Relaxed structures from a DFT study of Ti substituting for Si at the coincidence interface of Si-terminated CoSi2(111) with two sheets of graphene

They can include metastable forms and reference structures, such as a clean host or a free molecule. Learned potentials proposed many of the starting structures, and made any amorphous part.

A periodic cell (C84Co36Si71Ti), relaxed in r2SCAN+rVV10 with the first 69 atoms held:
192
Lattice="5.6295 9.7506 0 -11.259 0 0 0 0 20.6422" pbc="T T T"
C -9.938 0.454 15.361
C -2.432 0.453 15.366
C -4.844 0.918 15.366
C -1.091 0.918 15.361
C -7.257 1.382 15.364
C -3.504 1.382 15.369
C -9.669 1.847 15.358
C -5.916 1.847 15.364
C -8.33 2.31 15.364
C -0.823 2.311 15.358
C -3.235 2.775 15.366
C 0.517 2.775 15.361
C -5.648 3.239 15.358
C -1.894 3.239 15.364
C -8.061 3.704 15.366
C -4.308 3.704 15.361
C -6.72 4.168 15.361
C 0.786 4.169 15.366
C -1.627 4.632 15.364
C 2.126 4.632 15.369
C -4.04 5.097 15.358
C -0.287 5.098 15.364
C -6.452 5.561 15.358
C -2.7 5.56 15.364
C -5.112 6.025 15.361
C 2.394 6.025 15.366
C -0.019 6.489 15.358
C 3.735 6.489 15.364
C -2.432 6.954 15.366
C 1.321 6.954 15.361
C -4.844 7.419 15.366
C -1.091 7.419 15.361
C -3.504 7.883 15.369
C 4.002 7.883 15.364
C -5.916 8.348 15.364
C 1.59 8.347 15.358
C -0.823 8.812 15.358
C 2.929 8.811 15.364
C -3.236 9.276 15.366
C 0.517 9.275 15.361
C -1.895 9.74 15.364
C 5.611 9.74 15.358
Si -9.134 0.296 18.769
Si -5.378 0.299 18.769
Si -1.629 0.3 18.769
Si -3.504 3.547 18.769
Si 0.252 3.55 18.769
Si -7.258 3.551 18.769
Si -5.378 6.8 18.769
Si -1.629 6.801 18.769
Si 2.125 6.797 18.769
Co -9.133 2.464 19.424
Co -5.382 2.466 19.424
Co -1.626 2.467 19.424
Co -7.255 5.717 19.424
Co -3.503 5.714 19.424
Co 0.248 5.716 19.424
Co -5.382 8.966 19.424
Co -1.626 8.968 19.424
Co 2.126 8.964 19.424
Si -7.257 1.382 20.189
Si -3.504 1.382 20.186
Si 0.249 1.382 20.189
Si -5.38 4.632 20.189
Si -1.627 4.632 20.189
Si 2.126 4.632 20.186
Si -3.504 7.883 20.186
Si 0.249 7.883 20.189
Si 4.002 7.883 20.189
Si -9.135 2.464 1.068
Si -5.381 2.465 1.07
Si -1.629 2.465 1.07
Si -7.255 5.715 1.067
Si -3.505 5.715 1.07
Si 0.245 5.714 1.068
Si -5.381 8.966 1.068
Si -1.629 8.966 1.068
Si 2.125 8.967 1.067
Co -7.257 1.382 1.844
Co -3.504 1.382 1.842
Co 0.249 1.382 1.844
Co -5.38 4.631 1.845
Co -1.63 4.631 1.845
Co 2.126 4.631 1.838
Co -3.505 7.882 1.843
Co 0.247 7.882 1.841
Co 4.003 7.883 1.841
Si -9.134 0.299 2.578
Si -5.381 0.298 2.578
Si -1.628 0.298 2.579
Si -7.258 3.549 2.578
Si -3.505 3.547 2.584
Si 0.249 3.549 2.578
Si -5.381 6.798 2.578
Si -1.628 6.798 2.578
Si 2.125 6.798 2.566
Si -7.266 1.375 4.147
Si -3.515 1.378 4.149
Si 0.236 1.373 4.147
Si 2.114 4.623 4.14
Si -3.515 7.872 4.146
Si 0.238 7.873 4.142
Si 3.99 7.872 4.142
Si -5.388 4.621 4.151
Si -1.642 4.621 4.15
Co -9.145 0.29 4.879
Co -5.393 0.287 4.878
Co -1.637 0.285 4.88
Co -7.272 3.541 4.878
Co -3.514 3.54 4.894
Co 0.241 3.54 4.879
Co -5.394 6.794 4.88
Co -1.637 6.793 4.88
Co 2.113 6.789 4.86
Si -9.144 2.459 5.652
Si -5.399 2.452 5.667
Si -1.629 2.451 5.668
Si -7.268 5.707 5.657
Si -3.515 5.717 5.669
Si 0.238 5.707 5.658
Si -5.393 8.957 5.654
Si -1.636 8.956 5.652
Si 2.114 8.956 5.657
Si -9.145 0.289 7.173
Si -5.388 0.29 7.178
Si -1.644 0.288 7.179
Si -7.265 3.543 7.178
Si 0.233 3.544 7.178
Si -5.394 6.785 7.179
Si -1.638 6.784 7.18
Si 2.114 6.789 7.155
Ti -3.513 3.541 7.329
Co -9.145 2.467 7.943
Co -7.286 5.716 7.942
Co 0.255 5.716 7.944
Co -5.404 8.95 7.946
Co 2.113 8.935 7.942
Co -1.63 8.95 7.944
Co -5.442 2.427 7.981
Co -1.588 2.425 7.983
Co -3.517 5.765 7.986
Si -7.33 1.337 8.618
Si -3.517 1.294 8.624
Si 0.301 1.337 8.614
Si 2.113 4.623 8.585
Si -5.461 4.66 8.628
Si -1.571 4.662 8.638
Si -3.515 7.946 8.613
Si 0.237 7.872 8.587
Si 3.986 7.871 8.595
C -6.238 0.43 12
C -2.485 0.431 12
C -8.652 0.895 12.002
C -4.898 0.894 11.999
C -7.311 1.359 11.996
C 0.196 1.359 12.008
C -9.723 1.824 12.006
C -2.217 1.824 12
C -4.63 2.288 11.997
C -0.877 2.288 12.003
C -7.042 2.753 11.998
C -3.29 2.752 11.996
C -5.702 3.216 11.999
C 1.804 3.216 12.002
C -8.114 3.681 11.999
C -0.608 3.68 11.996
C -3.022 4.145 11.993
C 0.732 4.145 11.998
C -5.434 4.61 12
C -1.681 4.609 11.989
C -7.846 5.075 12.001
C -4.093 5.074 11.999
C -6.507 5.539 12.003
C 0.999 5.538 11.999
C -1.412 6.003 11.997
C 2.34 6.002 11.998
C -3.825 6.466 12.001
C -0.073 6.466 12.003
C -6.238 6.93 11.999
C -2.485 6.931 12.001
C -4.898 7.395 12.002
C 2.607 7.395 11.997
C 0.196 7.86 12.005
C 3.949 7.86 11.994
C -2.217 8.324 12.005
C 1.536 8.324 12.004
C -4.63 8.788 12.006
C -0.877 8.788 12.006
C -3.29 9.252 12.004
C 4.217 9.253 12
C 1.805 9.716 12.002
C 5.557 9.716 12.008

A periodic cell (C84Co36Si71Ti), relaxed in r2SCAN+rVV10 with the first 69 atoms held:
192
Lattice="5.6295 9.7506 0 -11.259 0 0 0 0 20.6422" pbc="T T T"
C -9.938 0.454 15.361
C -2.432 0.453 15.366
C -4.844 0.918 15.366
C -1.091 0.918 15.361
C -7.257 1.382 15.364
C -3.504 1.382 15.369
C -9.669 1.847 15.358
C -5.916 1.847 15.364
C -8.33 2.31 15.364
C -0.823 2.311 15.358
C -3.235 2.775 15.366
C 0.517 2.775 15.361
C -5.648 3.239 15.358
C -1.894 3.239 15.364
C -8.061 3.704 15.366
C -4.308 3.704 15.361
C -6.72 4.168 15.361
C 0.786 4.169 15.366
C -1.627 4.632 15.364
C 2.126 4.632 15.369
C -4.04 5.097 15.358
C -0.287 5.098 15.364
C -6.452 5.561 15.358
C -2.7 5.56 15.364
C -5.112 6.025 15.361
C 2.394 6.025 15.366
C -0.019 6.489 15.358
C 3.735 6.489 15.364
C -2.432 6.954 15.366
C 1.321 6.954 15.361
C -4.844 7.419 15.366
C -1.091 7.419 15.361
C -3.504 7.883 15.369
C 4.002 7.883 15.364
C -5.916 8.348 15.364
C 1.59 8.347 15.358
C -0.823 8.812 15.358
C 2.929 8.811 15.364
C -3.236 9.276 15.366
C 0.517 9.275 15.361
C -1.895 9.74 15.364
C 5.611 9.74 15.358
Si -9.134 0.296 18.769
Si -5.378 0.299 18.769
Si -1.629 0.3 18.769
Si -3.504 3.547 18.769
Si 0.252 3.55 18.769
Si -7.258 3.551 18.769
Si -5.378 6.8 18.769
Si -1.629 6.801 18.769
Si 2.125 6.797 18.769
Co -9.133 2.464 19.424
Co -5.382 2.466 19.424
Co -1.626 2.467 19.424
Co -7.255 5.717 19.424
Co -3.503 5.714 19.424
Co 0.248 5.716 19.424
Co -5.382 8.966 19.424
Co -1.626 8.968 19.424
Co 2.126 8.964 19.424
Si -7.257 1.382 20.189
Si -3.504 1.382 20.186
Si 0.249 1.382 20.189
Si -5.38 4.632 20.189
Si -1.627 4.632 20.189
Si 2.126 4.632 20.186
Si -3.504 7.883 20.186
Si 0.249 7.883 20.189
Si 4.002 7.883 20.189
Si -9.134 2.464 1.069
Si -5.381 2.465 1.061
Si -1.627 2.465 1.069
Si -7.257 5.715 1.061
Si -3.504 5.715 1.062
Si 0.248 5.706 1.069
Si -5.381 8.967 1.069
Si -1.635 8.969 1.069
Si 2.133 8.969 1.069
Co -5.381 4.631 1.828
Co 0.249 7.881 1.824
Co -7.259 1.386 1.857
Co -3.502 1.386 1.855
Co 0.249 1.382 1.853
Co -1.632 4.627 1.857
Co 2.128 4.627 1.855
Co -3.51 7.881 1.855
Co 4.008 7.881 1.857
Si -9.139 0.3 2.597
Si -5.38 0.29 2.57
Si -1.623 0.3 2.598
Si -7.266 3.543 2.618
Si -3.497 3.543 2.619
Si 0.248 3.543 2.597
Si -5.381 6.806 2.62
Si -1.621 6.802 2.57
Si 2.119 6.802 2.571
Si -5.385 4.626 4.025
Si 2.118 4.603 4.149
Si 0.243 7.875 4.125
Si -7.282 1.384 4.151
Si -3.49 1.385 4.15
Si 0.243 1.375 4.155
Si -1.632 4.604 4.151
Si -3.529 7.888 4.15
Si 4.014 7.887 4.151
Co -9.144 0.294 4.915
Co -5.386 0.272 4.869
Co -1.63 0.293 4.915
Co 0.242 3.537 4.915
Co -1.617 6.802 4.868
Co 2.102 6.801 4.869
Co -7.238 3.556 4.952
Co -3.535 3.556 4.954
Co -5.386 6.763 4.955
Si -5.387 2.321 5.62
Si -7.383 5.776 5.621
Si -3.391 5.777 5.621
Si -9.141 2.459 5.694
Si -1.633 2.457 5.695
Si 0.243 5.71 5.653
Si -5.386 8.959 5.696
Si -1.632 8.958 5.654
Si 2.118 8.957 5.654
Ti -5.386 4.626 6.561
Si -9.148 0.298 7.221
Si -5.386 0.299 7.198
Si -1.624 0.296 7.222
Si 0.242 3.531 7.221
Si -1.639 6.788 7.197
Si 2.127 6.788 7.198
Si -7.393 3.466 7.325
Si -3.38 3.468 7.328
Si -5.386 6.942 7.329
Co -5.388 2.469 7.928
Co -7.253 5.702 7.929
Co -3.519 5.703 7.929
Co 0.243 5.717 7.93
Co -1.625 8.954 7.93
Co 2.112 8.953 7.931
Co -9.178 2.437 8.013
Co -1.597 2.435 8.013
Co -5.385 9.002 8.014
Si -7.255 1.327 8.623
Si -3.523 1.326 8.615
Si -1.597 4.657 8.623
Si 2.082 4.658 8.615
Si -3.463 7.889 8.615
Si 0.242 7.874 8.585
Si 3.949 7.889 8.624
Si 0.242 1.374 8.708
C -6.224 0.429 11.995
C -2.471 0.43 12.004
C -8.638 0.895 12.004
C -4.884 0.894 11.991
C -7.297 1.359 11.989
C 0.209 1.359 12.018
C -9.709 1.823 12.014
C -2.203 1.824 12.004
C -4.616 2.287 11.976
C -0.863 2.288 12.014
C -7.028 2.753 11.977
C -3.275 2.752 11.984
C -5.688 3.216 11.964
C 1.818 3.216 12.004
C -8.101 3.68 11.985
C -0.594 3.68 12.004
C -3.008 4.145 11.975
C 0.746 4.144 12.004
C -5.42 4.609 11.957
C -1.667 4.609 11.988
C -7.833 5.074 11.976
C -4.08 5.073 11.963
C -6.492 5.538 11.964
C 1.013 5.538 12.003
C -1.398 6.003 11.995
C 2.353 6.002 11.991
C -3.811 6.466 11.975
C -0.059 6.466 12.007
C -6.224 6.93 11.976
C -2.471 6.931 11.991
C -4.884 7.395 11.984
C 2.621 7.395 11.995
C 0.21 7.859 12.008
C 3.962 7.859 11.988
C -2.203 8.324 12.003
C 1.55 8.324 12.006
C -4.616 8.788 12.003
C -0.863 8.788 12.007
C -3.276 9.252 12.004
C 4.231 9.253 12.004
C 1.819 9.716 12.002
C 5.571 9.716 12.014

A periodic cell (C84Co36Si71Ti), relaxed in r2SCAN+rVV10 with the first 69 atoms held:
192
Lattice="5.6295 9.7506 0 -11.259 0 0 0 0 20.6422" pbc="T T T"
C -9.938 0.454 15.361
C -2.432 0.453 15.366
C -4.844 0.918 15.366
C -1.091 0.918 15.361
C -7.257 1.382 15.364
C -3.504 1.382 15.369
C -9.669 1.847 15.358
C -5.916 1.847 15.364
C -8.33 2.31 15.364
C -0.823 2.311 15.358
C -3.235 2.775 15.366
C 0.517 2.775 15.361
C -5.648 3.239 15.358
C -1.894 3.239 15.364
C -8.061 3.704 15.366
C -4.308 3.704 15.361
C -6.72 4.168 15.361
C 0.786 4.169 15.366
C -1.627 4.632 15.364
C 2.126 4.632 15.369
C -4.04 5.097 15.358
C -0.287 5.098 15.364
C -6.452 5.561 15.358
C -2.7 5.56 15.364
C -5.112 6.025 15.361
C 2.394 6.025 15.366
C -0.019 6.489 15.358
C 3.735 6.489 15.364
C -2.432 6.954 15.366
C 1.321 6.954 15.361
C -4.844 7.419 15.366
C -1.091 7.419 15.361
C -3.504 7.883 15.369
C 4.002 7.883 15.364
C -5.916 8.348 15.364
C 1.59 8.347 15.358
C -0.823 8.812 15.358
C 2.929 8.811 15.364
C -3.236 9.276 15.366
C 0.517 9.275 15.361
C -1.895 9.74 15.364
C 5.611 9.74 15.358
Si -9.134 0.296 18.769
Si -5.378 0.299 18.769
Si -1.629 0.3 18.769
Si -3.504 3.547 18.769
Si 0.252 3.55 18.769
Si -7.258 3.551 18.769
Si -5.378 6.8 18.769
Si -1.629 6.801 18.769
Si 2.125 6.797 18.769
Co -9.133 2.464 19.424
Co -5.382 2.466 19.424
Co -1.626 2.467 19.424
Co -7.255 5.717 19.424
Co -3.503 5.714 19.424
Co 0.248 5.716 19.424
Co -5.382 8.966 19.424
Co -1.626 8.968 19.424
Co 2.126 8.964 19.424
Si -7.257 1.382 20.189
Si -3.504 1.382 20.186
Si 0.249 1.382 20.189
Si -5.38 4.632 20.189
Si -1.627 4.632 20.189
Si 2.126 4.632 20.186
Si -3.504 7.883 20.186
Si 0.249 7.883 20.189
Si 4.002 7.883 20.189
Si -9.133 2.465 1.069
Si -5.382 2.465 1.069
Si -1.627 2.465 1.061
Si -7.257 5.706 1.069
Si -3.504 5.714 1.061
Si 0.248 5.715 1.062
Si -5.373 8.969 1.069
Si -1.627 8.967 1.069
Si 2.118 8.969 1.069
Co -1.628 4.632 1.828
Co 4.002 7.882 1.824
Co -7.257 1.382 1.854
Co -3.506 1.386 1.854
Co 0.251 1.386 1.857
Co -5.378 4.627 1.857
Co 2.121 4.627 1.855
Co -3.498 7.881 1.854
Co 0.243 7.881 1.857
Si -9.129 0.3 2.598
Si -5.386 0.3 2.597
Si -1.628 0.29 2.57
Si -7.258 3.543 2.597
Si -3.513 3.543 2.618
Si 0.256 3.544 2.619
Si -5.387 6.802 2.57
Si -1.628 6.806 2.62
Si 2.132 6.801 2.569
Si -1.632 4.627 4.025
Si -3.529 1.385 4.149
Si 2.122 4.605 4.149
Si -3.491 7.888 4.149
Si 3.997 7.876 4.124
Si -7.263 1.376 4.155
Si 0.264 1.386 4.151
Si -5.388 4.604 4.151
Si 0.225 7.889 4.151
Co -9.135 0.294 4.915
Co -5.391 0.295 4.915
Co -1.633 0.272 4.869
Co -7.263 3.537 4.915
Co -5.404 6.802 4.869
Co 2.137 6.803 4.867
Co -3.485 3.556 4.952
Co 0.219 3.557 4.953
Co -1.633 6.764 4.954
Si -1.634 2.322 5.619
Si -3.629 5.776 5.62
Si 0.363 5.778 5.62
Si -9.139 2.458 5.695
Si -5.388 2.459 5.695
Si -7.263 5.711 5.652
Si -5.388 8.958 5.654
Si -1.633 8.96 5.695
Si 2.121 8.958 5.653
Ti -1.633 4.627 6.56
Si -9.129 0.298 7.222
Si -5.395 0.299 7.221
Si -1.632 0.298 7.197
Si -7.262 3.53 7.221
Si -5.38 6.79 7.197
Si 2.116 6.79 7.195
Si -3.64 3.467 7.324
Si 0.373 3.468 7.327
Si -1.632 6.942 7.328
Co -1.634 2.469 7.926
Co -7.262 5.718 7.928
Co -3.501 5.702 7.927
Co 0.236 5.704 7.928
Co -5.394 8.954 7.931
Co 2.128 8.954 7.929
Co -9.102 2.437 8.014
Co -5.424 2.437 8.014
Co -1.632 9.002 8.014
Si -3.501 1.327 8.614
Si 0.231 1.327 8.616
Si -5.423 4.658 8.616
Si 2.157 4.659 8.614
Si -3.557 7.89 8.616
Si 0.291 7.89 8.616
Si 3.995 7.875 8.591
Si -7.264 1.375 8.715
C -6.23 0.427 12.009
C -2.477 0.428 12
C -8.644 0.892 12.008
C -4.89 0.892 12.006
C -7.303 1.357 12.006
C 0.203 1.356 12.003
C -9.715 1.821 12.007
C -2.209 1.821 11.993
C -4.623 2.285 12.002
C -0.87 2.285 11.991
C -3.282 2.75 11.99
C -7.034 2.75 12.009
C -5.694 3.213 12.008
C 1.812 3.213 12.001
C -8.107 3.678 12.006
C -0.601 3.678 11.978
C -3.014 4.143 11.979
C 0.739 4.142 11.988
C -5.426 4.607 12.004
C -1.673 4.607 11.971
C -7.838 5.072 12.006
C -4.085 5.071 11.992
C -6.499 5.536 12.008
C 1.007 5.535 11.992
C -1.405 6 11.978
C 2.348 6 11.999
C -3.817 6.464 11.993
C -0.065 6.463 11.99
C -6.23 6.928 12.001
C -2.477 6.928 11.99
C -4.89 7.392 12.001
C 2.615 7.393 11.999
C 0.203 7.857 12.002
C 3.956 7.857 11.996
C -2.209 8.322 12.002
C 1.544 8.321 12.006
C -4.623 8.786 12.006
C -0.869 8.786 12.008
C -3.282 9.25 12.006
C 4.225 9.25 12
C 1.812 9.714 12.006
C 5.564 9.714 12.007

A periodic cell (C84Co36Si71Ti), relaxed in r2SCAN+rVV10 with the first 69 atoms held:
192
Lattice="5.6295 9.7506 0 -11.259 0 0 0 0 20.6422" pbc="T T T"
C -9.938 0.454 15.361
C -2.432 0.453 15.366
C -4.844 0.918 15.366
C -1.091 0.918 15.361
C -7.257 1.382 15.364
C -3.504 1.382 15.369
C -9.669 1.847 15.358
C -5.916 1.847 15.364
C -8.33 2.31 15.364
C -0.823 2.311 15.358
C -3.235 2.775 15.366
C 0.517 2.775 15.361
C -5.648 3.239 15.358
C -1.894 3.239 15.364
C -8.061 3.704 15.366
C -4.308 3.704 15.361
C -6.72 4.168 15.361
C 0.786 4.169 15.366
C -1.627 4.632 15.364
C 2.126 4.632 15.369
C -4.04 5.097 15.358
C -0.287 5.098 15.364
C -6.452 5.561 15.358
C -2.7 5.56 15.364
C -5.112 6.025 15.361
C 2.394 6.025 15.366
C -0.019 6.489 15.358
C 3.735 6.489 15.364
C -2.432 6.954 15.366
C 1.321 6.954 15.361
C -4.844 7.419 15.366
C -1.091 7.419 15.361
C -3.504 7.883 15.369
C 4.002 7.883 15.364
C -5.916 8.348 15.364
C 1.59 8.347 15.358
C -0.823 8.812 15.358
C 2.929 8.811 15.364
C -3.236 9.276 15.366
C 0.517 9.275 15.361
C -1.895 9.74 15.364
C 5.611 9.74 15.358
Si -9.134 0.296 18.769
Si -5.378 0.299 18.769
Si -1.629 0.3 18.769
Si -3.504 3.547 18.769
Si 0.252 3.55 18.769
Si -7.258 3.551 18.769
Si -5.378 6.8 18.769
Si -1.629 6.801 18.769
Si 2.125 6.797 18.769
Co -9.133 2.464 19.424
Co -5.382 2.466 19.424
Co -1.626 2.467 19.424
Co -7.255 5.717 19.424
Co -3.503 5.714 19.424
Co 0.248 5.716 19.424
Co -5.382 8.966 19.424
Co -1.626 8.968 19.424
Co 2.126 8.964 19.424
Si -7.257 1.382 20.189
Si -3.504 1.382 20.186
Si 0.249 1.382 20.189
Si -5.38 4.632 20.189
Si -1.627 4.632 20.189
Si 2.126 4.632 20.186
Si -3.504 7.883 20.186
Si 0.249 7.883 20.189
Si 4.002 7.883 20.189
Si -9.134 2.466 1.069
Si -5.389 2.469 1.069
Si -1.62 2.469 1.069
Si -7.258 5.715 1.068
Si -3.504 5.715 1.061
Si 0.249 5.715 1.069
Si -5.382 8.965 1.062
Si -1.628 8.966 1.062
Si 2.125 8.956 1.069
Co -3.504 1.381 1.823
Co -3.505 7.882 1.827
Co -7.263 1.38 1.858
Co 0.255 1.381 1.857
Co -5.383 4.636 1.857
Co -1.626 4.637 1.857
Co 2.126 4.632 1.852
Co 0.244 7.877 1.857
Co 4.005 7.878 1.857
Si -9.135 0.306 2.62
Si -5.374 0.302 2.57
Si -1.635 0.302 2.571
Si -3.504 3.54 2.57
Si -7.263 3.551 2.597
Si 0.254 3.55 2.598
Si -5.39 6.793 2.618
Si -1.621 6.794 2.619
Si 2.124 6.793 2.597
Si -3.509 7.877 4.024
Si -3.51 1.376 4.124
Si -7.282 1.388 4.151
Si 0.261 1.388 4.151
Si -5.406 4.635 4.151
Si -1.613 4.636 4.152
Si 2.119 4.626 4.154
Si 0.245 7.855 4.151
Si 3.994 7.854 4.151
Co -5.37 0.303 4.868
Co -1.651 0.302 4.869
Co -7.268 3.544 4.915
Co -3.51 3.522 4.869
Co 0.246 3.545 4.915
Co 2.119 6.788 4.915
Co -9.14 0.263 4.955
Co -5.361 6.807 4.952
Co -1.659 6.807 4.954
Si -3.511 5.572 5.621
Si -5.506 9.027 5.621
Si -1.514 9.028 5.622
Si -9.14 2.46 5.695
Si -5.385 2.458 5.654
Si -1.635 2.457 5.654
Si -7.264 5.709 5.694
Si 0.243 5.708 5.695
Si 2.119 8.961 5.653
Ti -3.51 7.877 6.56
Si -5.392 0.289 7.197
Si -1.627 0.288 7.198
Si -7.272 3.547 7.221
Si -3.509 3.55 7.198
Si 0.252 3.549 7.222
Si 2.12 6.782 7.221
Si -9.138 0.441 7.329
Si -5.517 6.719 7.325
Si -1.505 6.718 7.328
Co -5.379 2.454 7.931
Co -1.641 2.454 7.931
Co -3.512 5.72 7.928
Co -5.376 8.953 7.93
Co -1.642 8.953 7.93
Co 2.119 8.968 7.929
Co -9.14 2.501 8.013
Co -7.3 5.687 8.012
Co 0.28 5.688 8.013
Si -7.217 1.39 8.623
Si -3.512 1.375 8.584
Si 0.195 1.39 8.618
Si -5.378 4.577 8.616
Si -1.646 4.578 8.623
Si 0.28 7.909 8.617
Si 3.958 7.908 8.622
Si 2.118 4.625 8.703
C -6.225 0.43 11.99
C -2.472 0.431 12.001
C -8.639 0.895 11.983
C -4.885 0.895 12
C -7.298 1.36 11.989
C 0.208 1.36 11.999
C -9.71 1.824 12.002
C -2.204 1.824 12.004
C -4.618 2.288 12.003
C -0.864 2.288 12.008
C -7.029 2.753 12.005
C -3.277 2.752 12.001
C -5.689 3.216 12.007
C 1.817 3.216 12.013
C -8.102 3.681 12.013
C -0.595 3.68 12.005
C -3.009 4.145 11.991
C 0.745 4.145 12.012
C -5.421 4.61 11.999
C -1.668 4.609 11.989
C -7.834 5.075 12.013
C -4.08 5.074 11.984
C -6.494 5.539 12.002
C 1.012 5.538 12.012
C -1.399 6.003 11.983
C 2.353 6.003 12.012
C -3.812 6.467 11.963
C -0.06 6.466 12.001
C -6.225 6.93 11.984
C -2.472 6.931 11.962
C -4.885 7.395 11.963
C 2.62 7.396 12.004
C 0.209 7.86 11.998
C 3.961 7.86 11.989
C -2.204 8.325 11.962
C 1.549 8.324 12.006
C -4.617 8.788 11.963
C -0.864 8.789 11.983
C -3.277 9.253 11.962
C 4.23 9.253 11.991
C 1.817 9.717 12.003
C 5.569 9.717 11.985

A periodic cell (C84Co36Si71Ti), relaxed in r2SCAN+rVV10 with the first 69 atoms held:
192
Lattice="5.6295 9.7506 0 -11.259 0 0 0 0 20.6422" pbc="T T T"
C -9.938 0.454 15.361
C -2.432 0.453 15.366
C -4.844 0.918 15.366
C -1.091 0.918 15.361
C -7.257 1.382 15.364
C -3.504 1.382 15.369
C -9.669 1.847 15.358
C -5.916 1.847 15.364
C -8.33 2.31 15.364
C -0.823 2.311 15.358
C -3.235 2.775 15.366
C 0.517 2.775 15.361
C -5.648 3.239 15.358
C -1.894 3.239 15.364
C -8.061 3.704 15.366
C -4.308 3.704 15.361
C -6.72 4.168 15.361
C 0.786 4.169 15.366
C -1.627 4.632 15.364
C 2.126 4.632 15.369
C -4.04 5.097 15.358
C -0.287 5.098 15.364
C -6.452 5.561 15.358
C -2.7 5.56 15.364
C -5.112 6.025 15.361
C 2.394 6.025 15.366
C -0.019 6.489 15.358
C 3.735 6.489 15.364
C -2.432 6.954 15.366
C 1.321 6.954 15.361
C -4.844 7.419 15.366
C -1.091 7.419 15.361
C -3.504 7.883 15.369
C 4.002 7.883 15.364
C -5.916 8.348 15.364
C 1.59 8.347 15.358
C -0.823 8.812 15.358
C 2.929 8.811 15.364
C -3.236 9.276 15.366
C 0.517 9.275 15.361
C -1.895 9.74 15.364
C 5.611 9.74 15.358
Si -9.134 0.296 18.769
Si -5.378 0.299 18.769
Si -1.629 0.3 18.769
Si -3.504 3.547 18.769
Si 0.252 3.55 18.769
Si -7.258 3.551 18.769
Si -5.378 6.8 18.769
Si -1.629 6.801 18.769
Si 2.125 6.797 18.769
Co -9.133 2.464 19.424
Co -5.382 2.466 19.424
Co -1.626 2.467 19.424
Co -7.255 5.717 19.424
Co -3.503 5.714 19.424
Co 0.248 5.716 19.424
Co -5.382 8.966 19.424
Co -1.626 8.968 19.424
Co 2.126 8.964 19.424
Si -7.257 1.382 20.189
Si -3.504 1.382 20.186
Si 0.249 1.382 20.189
Si -5.38 4.632 20.189
Si -1.627 4.632 20.189
Si 2.126 4.632 20.186
Si -3.504 7.883 20.186
Si 0.249 7.883 20.189
Si 4.002 7.883 20.189
Si -9.144 2.462 1.069
Si -5.39 2.46 1.066
Si -1.641 2.465 1.071
Si -7.27 5.715 1.066
Si -3.51 5.713 1.067
Si 0.237 5.718 1.071
Si -5.392 8.963 1.07
Si -1.633 8.96 1.072
Si 2.11 8.961 1.071
Co -3.517 1.376 1.844
Co -5.391 4.63 1.832
Co -1.637 4.632 1.845
Co -3.512 7.879 1.85
Co -7.266 1.376 1.852
Co 0.236 1.38 1.852
Co 2.111 4.63 1.851
Co 0.236 7.879 1.865
Co 3.988 7.882 1.853
Si -9.147 0.295 2.586
Si -5.392 0.295 2.604
Si -1.642 0.299 2.596
Si -7.267 3.546 2.572
Si -3.518 3.545 2.594
Si 0.232 3.545 2.594
Si -5.392 6.794 2.575
Si -1.642 6.794 2.604
Si 2.112 6.796 2.6
Si -3.534 1.376 4.139
Si -5.415 4.623 4.12
Si -1.664 4.617 4.14
Si -3.533 7.87 4.149
Si -7.285 1.367 4.151
Si 0.212 1.372 4.152
Si 2.082 4.616 4.154
Si 0.217 7.868 4.173
Si 3.967 7.88 4.155
Co -9.163 0.285 4.893
Co -5.407 0.301 4.921
Co -1.666 0.296 4.908
Co -7.291 3.537 4.871
Co -3.544 3.542 4.889
Co 0.202 3.535 4.908
Co -5.414 6.787 4.875
Co -1.674 6.773 4.922
Co 2.109 6.775 4.913
Si -9.17 2.46 5.654
Si -5.426 2.469 5.674
Si -1.674 2.458 5.693
Si -7.271 5.691 5.662
Si -3.559 5.704 5.682
Si 0.218 5.705 5.665
Si -1.657 8.95 5.667
Si 2.092 8.947 5.664
Si -5.42 8.951 5.653
Si -3.572 3.549 7.109
Si -9.177 0.287 7.194
Si -5.425 0.337 7.221
Si -1.681 0.315 7.205
Si -7.312 3.508 7.159
Si 0.173 3.528 7.206
Si -5.407 6.807 7.162
Si -1.722 6.755 7.223
Si 2.131 6.753 7.211
Co -9.196 2.455 7.94
Co -7.209 5.645 7.947
Co 0.201 5.707 7.949
Co -1.663 8.943 7.946
Co 2.074 8.942 7.946
Co -5.437 8.966 7.936
Co -5.436 2.545 8.008
Co -1.719 2.477 8.011
Co -3.642 5.657 8.022
Si -7.307 1.357 8.567
Si 0.188 1.377 8.582
Si 2.076 4.629 8.551
Si -3.545 7.878 8.565
Si 0.203 7.865 8.551
Si 3.948 7.865 8.553
Si -3.57 1.292 8.672
Si -1.635 4.666 8.681
Ti -3.753 3.61 9.656
C -5.36 3.166 11.821
C -5.09 4.566 11.816
C -5.892 0.38 11.943
C -4.554 0.838 11.927
C -6.967 1.311 11.927
C -4.284 2.234 11.866
C -6.704 2.701 11.873
C -2.938 2.7 11.897
C -7.77 3.632 11.907
C -2.668 4.099 11.881
C -7.503 5.028 11.898
C -3.747 5.034 11.854
C -6.166 5.497 11.857
C -3.478 6.429 11.911
C -5.893 6.885 11.913
C -4.552 7.351 11.933
C -2.136 0.381 11.972
C -8.307 0.848 11.969
C 0.542 1.311 11.996
C -9.376 1.776 11.981
C -1.862 1.77 11.956
C -0.529 2.239 11.984
C -9.109 3.168 11.962
C -0.259 3.635 11.981
C 1.079 4.099 11.981
C -1.322 4.566 11.951
C 1.346 5.491 11.983
C -1.063 5.957 11.974
C 2.686 5.955 11.954
C 0.275 6.419 11.997
C -2.138 6.887 11.959
C 2.954 7.347 11.968
C 0.542 7.813 11.994
C 4.294 7.812 11.955
C -1.872 8.277 11.978
C 1.882 8.276 11.988
C -4.284 8.742 11.975
C -0.531 8.74 11.981
C -2.944 9.205 11.979
C 4.564 9.205 11.98
C -5.357 9.67 11.99
C 2.15 9.666 11.967
